DFT results

- Pr4TlTe3 in I4/mmm: r2SCAN+rVV10 volume 33 Å³/atom
- Pb3S2Cl2 in C2/m: optB86b-vdW volume 32 Å³/atom